Computed values

orthorhombic Lu₂SeO₅ (Aem2) by r2SCAN+D3(BJ) => me* 1.63 m_e